CaSbO2I in Cmmm by r2SCAN meta-GGA => r2SCAN electronic dielectric constant 4.86
Si: the Si(001) surface with 3 Si added, structure 158cc8 by PBEsol => relative energy (starting structure = 0) 0.55 eV